{"formula": "Ba2Au3Si", "sg": "Pmm2", "case": "Ga substituting for Au (next to 2 Si), 1 in 12", "xc": "r2SCAN+rVV10+SOC", "mean density of states in a window of roughly ±0.4 eV centred on EF [states/eV per atom]": 0.495}
{"formula": "tantalum palladium selenide Ta₂PdSe₆", "sg": "C2/m, monoclinic", "case": "point defect As_{Se} (site 3 of 3), 1 in 30", "xc": "rVV10", "mean density of states in a window of roughly ±0.4 eV centred on EF [states/eV per atom]": 0.245}
{"formula": "D022 VAl₃", "case": "point defect Y_{V}, 1 in 9", "xc": "HISS", "mean density of states in a window of roughly ±0.4 eV centred on EF [states/eV per atom]": 0.185}
{"formula": "Ti6FeGe2", "sg": "P-62m", "case": "neutral Ti vacancy (13-fold site), 27-atom cell", "xc": "DFT-r2SCAN", "mean density of states in a window of roughly ±0.4 eV centred on EF [states/eV per atom]": 0.978}
{"formula": "ZrNbCAs", "sg": "P-3m1, trigonal", "xc": "optB88-vdW", "mean density of states in a window of roughly ±0.4 eV centred on EF [states/eV per atom]": 0.238}
{"formula": "Ir₃Rh₅ intermetallic", "sg": "Pmm2, orthorhombic", "xc": "DFT-HSE06", "mean density of states in a window of roughly ±0.4 eV centred on EF [states/eV per atom]": 0.860}
{"formula": "V2Mo2Al3", "sg": "R-3m", "case": "neutral Mo vacancy, 28-atom cell", "xc": "vdW-DF-C09", "mean density of states in a window of roughly ±0.4 eV centred on EF [states/eV per atom]": 0.641}
{"formula": "Cu3Sn", "sg": "P63/mmc", "case": "Ge substituting for Cu, 1 in 18", "xc": "r2SCAN+SOC", "mean density of states in a window of roughly ±0.4 eV centred on EF [states/eV per atom]": 0.250}